Computed values

formula & symmetry & method & remark & magnetic moment [μB/atom] \\
\hline
Cr$_{2}$SrBa$_{2}$O$_{6}$ & I4/mmm & PBE+U & - & 0.55 \\
PtMnTe$_{2}$ & Pmma & r²SCAN & doubtful: it relaxed to a cell whose proportions differ from the given one's by over 8% & 1.06 \\
FeMnTe$_{2}$ & P$\bar{3}$m1 & r²SCAN & - & 1.26 \\
CrZrSr$_{2}$O$_{6}$ & P4/mmm & GGA-PBEsol & - & 0.20 \\
HoAs & Fm-3m & LDA & not the ground state & 1.98 \\
Ni$_{6}$PtFe & Pmm2 & LDA & - & 0.85 \\
VInO$_{3}$ & Pnma & HSE & - & 0.40 \\
CrRuHfN$_{3}$ & I4mm & LDA & - & 0.40 \\